Computed values

With HSE06-D3(BJ)//r2SCAN+rVV10, we obtain for the reaction Hf(CH3)3* + F* + Al(CH3)3(g) → Hf(CH3)4* + AlF(CH3)2(g) at a top Hf atom (originally bonded to 6 F) on HfF4(100) (1.52 nm^2 surface supercell) (remark: not checked against measurements) a reaction energy of the ligand's uptake of 0.87 eV.